When Br-covered Pt(111) at a coverage of 1.2 Br atoms/nm², starting from the clean surface (0.80 nm² surface cell) is calculated with r2SCAN+rVV10 (remark: r2SCAN+rVV10's magnetism here may be an artefact), the initial-state mean Bader charge of the surface platinum atoms that go on to bond 1 added Br is -0.06 e, the mean QTAIM (Bader) atomic charge of surface Pt in the modified surface, 1 added Br attached is 0.01 e, the average initial length of the Pt–Pt back bonds left unbroken by the modification, for surface Pt atoms that bond to 1 added Br is 2.782 Å and the average length of the unbroken Pt–Pt back bonds after surface modification, for surface Pt atoms with 1 added Br attached is 2.814 Å. We ran RPBE//r2SCAN+rVV10 on the reaction Ru(tmm)(CO)3 → Ru(tmm)(CO)2* + CO* (Ru(tmm)(CO)3 = tricarbonyl(trimethylenemethane)ruthenium) on pristine Co(0001) (0.84 nm² supercell) (remark: r2SCAN+rVV10 missed its lab check on barriers; the adsorbed molecule has a nearly broken bond) and found that its activation energy from the adsorbed state is 0.39 eV. We ran ωB97X-D3(BJ) on gaseous AlPhCl2⁺ (doublet, cation of: dichloro(phenyl)aluminium) and found that its zero-point energy is 2.491 eV. We ran PBEsol with a finer k-mesh on r2SCAN+rVV10 geometries on a parallel-plate capacitor of wurtzite-type AlN(0001) with both Ta(111) plates grounded (single-domain film of 8 cation layers, sharp interfaces, bcc Ta electrodes strained to the film lattice) (remark: the same calculation in HSE06 missed its lab check; an electrode reconstructed) and found that its φBn at the interface where P points from the electrode into the film is 2.09 eV, its n-type Schottky barrier with polarisation pointing towards the interface is 2.16 eV, its p-type SBH (polarization away from the interface) is 2.14 eV and its hole SBH at the interface on the head side of the polarization vector is 2.06 eV. We ran PBEsol on HSE06 geometries on the (Hᵢ + C_N) complex in beta-Si₃N₄ (charge -1, spin 1/2, on the N site with 3 Si at a mean 1.74 Å, about Cs symmetry, nucleus: Si with 4 N at 1.70 to 1.73 Å, 3.12 Å from the atom with the most spin) (remark: this charge is never the stable one) and found that its atomic spin population (Voronoi partitioning) is 0.029 electrons. When the gas-phase reaction MoCl5(OMe) → MoCl5 + OMe is calculated with PBE0-D3(BJ), the Mo-O bond distance to the departing ligand in the reactant complex is 1.805 Å, the total WMBO to the leaving ligand is 1.15, the relaxed force constant of the bond that breaks is 420 N/m, the QTAIM charge of the leaving ligand in the reactant is -0.26 e and the unrelaxed electronic dissociation energy is 303 kJ/mol. We ran r2SCAN+rVV10 on the etch step (*O)3Si(OH) + H2O(g) + H2O(g) → (*O)2Si(OH)2 + *OH + H2O(g) (H2O breaking the Si-O back bond, with a second H2O as the proton's relay) on a-SiO₂ surface with OH coverage of 4.1 nm⁻² (at the Si atom initially coordinated to four O atoms at 1.60, 1.63, 1.64 and 1.64 Å, breaking the 1.64 Å bond, 1.45 nm² supercell) (remark: one patch of a glass that a learned potential made; one site of one small amorphous model; the surface is metastable, as it has a lower form) and found that its zero-point energy correction to the barrier relative to the adsorbed reactant is -0.04 eV, its ZPE(TS) − ZPE(separated reactants) is 0.16 eV, its ZPE correction to the coadsorption energy of both molecules before reaction is 0.19 eV and its vibrational zero-point energy of the separated products relative to that of the separated reactants is 0.10 eV. When WOF₂(a) → WF₂(a) + O(a) on the Si-terminated (112) face of the tetragonal polymorph of WSi₂ is calculated with optB88-vdW//rev-vdW-DF2 (remark: the same calculation in rev-vdW-DF2 missed its lab check), the barrier height from the adsorbed reactant to the transition state is 0.63 eV and the transition-state energy relative to the gas-phase reactant is -2.77 eV. We ran r²SCAN on Zn_Al in α-Al₂O₃ (R3̄c, no. 167) (charge state -1) (remark: such values missed their lab check, which had only other elements) and found that its Al 2p initial-state CLS (binding-energy scale, perfect-crystal reference) of one atom at a distance of 2.7 Å from the defect centre is -0.63 eV, its initial-state chemical shift of the Al 2p binding energy with respect to the defect-free host, averaged over 3 atoms located 2.8 Å from the center of the defect is -0.48 eV, its initial-state chemical shift of the Al 2p binding energy with respect to the defect-free host, averaged over 3 atoms located 3.2 Å from the center of the defect is -0.43 eV and its Al 2p initial-state CLS (binding-energy scale, perfect-crystal reference) of one atom at a distance of 3.6 Å from the defect centre is -0.49 eV. We ran BEEF-vdW on rescaled rev-vdW-DF2 geometries on Zr substituting for one Al atom at a depth of 5.8 Å in Al-terminated RuAl(100) (remark: the same calculation in rev-vdW-DF2 missed its lab check on pure metals) and found that its formation energy of substitutional Zr on the Al site (referenced to the elemental solids) is -0.06 eV. When an O atom (bonded to 1 Ga and 2 Zn; to 2 Ga and 2 Zn without the defect; 3.96 Å from the defect) at interstitial H (charge -1; as H on metal; nearest metals Zn at 1.7 Å, Zn at 1.8 Å, In at 2.2 Å, Zn at 2.5 Å and In at 3.2 Å) in amorphous InGaZnO4 is calculated with r²SCAN (remark: not checked against measurements; a learned potential made the glass; usually not the lowest form at this charge; without the cell's charged background, about 0.2 eV higher per unit of positive charge; with the core hole its sign may differ), the O 1s binding energy shift without final-state effects, relative to the O average in the defect-free film is -0.04 eV and the defect-induced initial-state shift in the O 1s binding energy of the same atom is -0.21 eV. We ran rev-vdW-DF2 on GeH₄ on clean W(110) (coverage 0.88 per nm², reacted: split into GeH (on W) and 3 × H (on W), 3 Ge-H bonds opened) (remark: the same calculation in r2SCAN+rVV10 missed its lab check) and found that its adsorption energy with surface reaction, referenced to the gas-phase molecule (exothermic negative) is -4.29 eV. When water-induced Si–Cl scission in SiCl(OH)₂-Cl under aqueous conditions (associative route in pure H₂O, 3 explicit waters in addition to the reactants) is calculated with LC-ωPBE-D3(BJ)/SMD//B3LYP-D4 (remark: this method missed its lab check), the free energy of activation ΔG_act (25 °C, max. rise from reactants or any prior minimum) is 40.3 kJ/mol and the base-10 logarithm of the per-bond Eyring rate (s⁻¹) in neat water at 25 °C is 5.7. When Ta on Al's site in wurtzite AlN (P63mc) (charge +2, no free-carrier scattering, 1e20 defects/cm³, averaged over directions) is calculated with HSE06 (partly with r2SCAN force constants) + T-matrix and Boltzmann transport (remark: the same calculation in r2SCAN missed its lab check on dopants that give free carriers; the defect's scattering is probably a little low), the lattice contribution to thermal conductivity at 300 K including boundary scattering with Lb = 20 nm is 27.0 W/(m·K), the lattice contribution to thermal conductivity at 300 K including boundary scattering with Lb = 100 nm is 51.1 W/(m·K) and the lattice contribution to thermal conductivity at 300 K including boundary scattering with Lb = 1000 nm is 71.8 W/(m·K). When MoCl5 adsorbed on a full inhibitor layer of ethanol (bound by EtOH → C2H5O* + ½ H2; 4.7 per nm²), less one molecule per cell, on pristine Cu(111) (1.48 nm² supercell) is calculated with transition-state theory on rev-vdW-DF2//r2SCAN+rVV10 (remark: not checked against measurements; the inhibitors move aside, over an unknown barrier; with estimated vibrations), the Arrhenius activation energy of molecular desorption at 400 °C is 2.58 eV, the lg(k_des/s⁻¹), molecular desorption, T = 250 °C is -7.2, the lg(k_des/s⁻¹), molecular desorption, T = 400 °C is -1.7 and the lg(k_des/s⁻¹), molecular desorption, T = 550 °C is 1.9. When an O atom (neighbours Zn at 2.01 Å (which has 4 O), Zn at 2.04 Å (4 O), In at 2.09 Å (5 O), In at 2.12 Å (6 O)) in amorphous phase of In-Ga-Zn-O with 5:1:6 cation stoichiometry (quenched sample no. 4, free of defects, convolved with a 1 eV broadening function, energies calibrated on the observed peak of ZnO) is calculated with r2SCAN with half a core hole (remark: not checked against measurements; a learned potential made the glass), the O K-edge XAS peak cross-section (1st of 4 peaks) is 1.01 Mb, the O K-edge XAS peak cross-section (peak 2 of 4) is 0.82 Mb, the oxygen K-edge X-ray absorption cross section at peak 3 of 4 is 0.82 Mb and the cross section at the 4th of 4 maxima in the O K-edge XANES is 0.53 Mb. When gaseous Mo(N2)⁺ (sextet, cation of: (dinitrogen)molybdenum) is calculated with ωB97X-D3(BJ), the harmonic normal-mode frequency no. 1 of 4 counted from the lowest is 201 cm⁻¹, the harmonic normal-mode frequency no. 2 of 4 counted from the lowest is 204 cm⁻¹, the harmonic normal-mode frequency no. 3 of 4 counted from the lowest is 224 cm⁻¹ and the harmonic normal-mode frequency no. 4 of 4 counted from the lowest is 2475 cm⁻¹. When Sc in place of one Al atom 2.5 Å below the Al/Sc-terminated Al3Sc(111) surface is calculated with RPBE on rescaled rev-vdW-DF2 geometries (remark: the same calculation in rev-vdW-DF2 missed its lab check on pure metals), the formation energy of substitutional Sc on the Al site (referenced to the elemental solids) is 0.66 eV and the energy change on moving the impurity to this site from an equivalent site 4.9 Å below the surface is -0.08 eV. We ran r²SCAN on interstitial O in amorphous In-Ga oxide (In:Ga = 1:2) (charge -1, with O bonded to Ga at 1.89 Å, Ga at 2.22 Å, In at 2.22 Å) (remark: a learned potential made the glass) and found that its q_Bader of that O is -0.92 e. We ran optB88-vdW//r2SCAN+rVV10 on the reaction O-H* + AsH3 → O-AsH2* + H2 on a-Si₂N₂O with mixed termination (1.7 NH₂ + 3.4 OH + 3.4 NH per nm²) (1.18 nm² supercell) (remark: not checked against measurements; its edge-sharing tetrahedra may be unusually reactive; one patch of a glass that a learned potential made; the slab has a lower form) and found that its ΔE, separated reactants → adsorbed products is 0.18 eV, its reaction energy between isolated reactants and isolated products is 0.21 eV, its reaction energy from the separated reactants to the separated products, with the surface annealed is 0.13 eV and its desorption energy of the gaseous by-product is 0.03 eV. We ran RPBE on Al substituting for Cu at the metastable form of the coincidence interface of Al-terminated θ-CuAl2(001) with N-terminated WC-type TaN(0001) (3:15 surface-cell coincidence at 15° rotation, TaN strained by 0.1% and -3.7%, one antisite atom per 1.08 nm²) (remark: the same calculation in r2SCAN missed its lab check; an idealized interface, with no sites tried inside the TaN; the clean interface may be only metastable; a lower structure may exist; the fracture surfaces are metastable; the conductor would break within itself first) and found that its change in work of separation per antisite atom from the Rice–Wang model, antisite on the CuAl₂ fracture surface, negative for embrittlement is -0.01 eV. We ran rev-vdW-DF2 on the AbC BcA stacking configuration of parallel bilayer HfSe₂ (site order: bottom to top, uppercase = anion) (remark: not checked against measurements) and found that its interlayer shear mode frequency in the rigid-layer approximation is 8.6 cm⁻¹ and its rigid-layer LBM frequency is 26.2 cm⁻¹. When the reaction Ru(acac)2* + O* → Ru(acac)* + CH3C(O)2CHC(CH3)O* on Ru(0001) (acac: acetylacetonate) is calculated with r2SCAN+rVV10//rev-vdW-DF2 (remark: this method puts whole depositions too far uphill), the reaction energy at infinite separation of the adsorbed species is 1.56 eV. When Sc on Ga's site in zinc-blende GaAs (F-43m) is calculated with DD-RSH-CAM, the only stable charge state q is 0.00 e. We ran HSE06 ΔSCF on r2SCAN geometries on the (V_Sn + Nb_Sn) complex in rutile SnO₂ (P4₂/mnm, no. 136) (charge -3, atom: O with 2 Sn at 1.92 to 1.95 Å, 2.2 Å from the defect) (remark: such values missed their lab check) and found that its O 1s core-level shift relative to the perfect crystal is -2.63 eV. We ran DD-r2SCAN on the (P_Si + B_C) complex in 4H-SiC (ground-state configuration in each charge state) (remark: not checked against measurements) and found that its relaxation volume (charge state +1, electron reservoir at the VBM) is 2.3 Å^3, its relaxation volume in charge state +1 with the Fermi level at the conduction band minimum is 2.7 Å^3, its strain derivative of the defect formation energy, dE_f/dε, for biaxial tension in the (001) plane, q = +1, EF at the VBM is -50 meV/%, its lowest slope of formation energy vs. tensile strain among defect orientations, uniaxial stress along [100], charge +1, Fermi level at the valence band maximum is -48 meV/% and its upper limit over orientations of the formation energy vs. tensile strain slope, uniaxial stress along [100], charge +1, Fermi energy at the valence band edge is 37 meV/%. We ran r²SCAN on Fe_Ni in CsCl-type NiAl (remark: not checked against measurements) and found that its isotropic elastic dipole (positive for lattice expansion) is 0.8 eV. We ran LDA + Kubo-Greenwood on PBEsol geometries on aluminum atoms randomly occupying rhenium lattice sites in Re-Al compound Re₂Al (I4/mmm, no. 139) (6.2 defects per 100 lattice sites, i.e. 9% of the Re sublattice, static lattice, directionally averaged) (remark: not checked against measurements) and found that its residual electrical resistivity is 172 μΩ·cm and its residual resistivity per unit defect concentration is 28 μΩ cm per % of sites. We ran r2SCAN+rVV10 on the reaction Si-Si + H2O → Si-OH + H-Si of one molecule with one Si-Si bond in amorphous SiO_x (x = 1.75) in a supercell of composition Si₄₀O₇₀ (at one 2.35 Å bond picked for a low product and as typical, with the attacked Si bonded to 3 O and 1 Si, and the leaving Si to 3 O and 1 Si at angles of 102°, 103° and 132° to the bond) (remark: barely checked against measurements; the glass is a bond-switching model; other bonds change too; probably about 0.2 eV too low, to judge by coupled cluster on molecules) and found that its saddle-point energy (isolated molecule + pristine glass taken as zero) is 1.77 eV and its activation barrier ΔE‡ referenced to the molecule's most stable precursor state at the bond is 2.40 eV. When the aqueous cleavage of the Si-Cl bond of SiH(SiH3)2-Cl (a cluster model of silicon after a halogen's etch) by water (3 further explicit waters, in pure water, associative path) is calculated with ωB97M-V/SMD//B3LYP-D4 (remark: this method missed its lab check; rough, as its top isn't a saddle), the free energy of activation ΔG_act (25 °C, max. rise from reactants or any prior minimum) is 27.4 kJ/mol and the base-10 logarithm of the per-bond Eyring rate (s⁻¹) in neat water at 25 °C is 8.0. When a rutile TiO₂ supercell (8 formula units) with 1 Al and 1 Ta substituting for Ti atoms (most stable candidate in the search, +2% biaxially strained (001) layer with Cm symmetry, rutile prototype axes with b ≥ a) is calculated with r2SCAN+rVV10 (remark: not checked against measurements; undoped rutile TiO2 comes out much too soft; includes local shifts around the defects), the average polar displacement of Ti along a is 0.027 Å, the average Ti polar off-centering along b is 0.027 Å and the average Ti polar off-centering along c is 0.030 Å. We ran ωB97M-V//r2SCAN+rVV10 on B2H6 adsorbed on Si₀.₅Ge₀.₅(100)-(2×1):Cl (1 Cl per dimer atom) (1.22 nm² supercell) (remark: not checked against measurements; one random arrangement of the alloy) and found that its molecular adsorption energy (negative if bound) is -0.21 eV.